DFT results

(1 0 1)-oriented CuRh5 surface (P4/mmm, No. 123), 5.2 Å thin film / DFT (r2SCAN) / surface energy γ: 2.47 J m-2
(1 1 0)-oriented SnCuBa surface (C2/m, No. 12), 8.3 Å thin film / r2SCAN+SOC (remark: doubtful: it includes the strain energy of another functional's geometry) / surface energy γ: 0.85 J m-2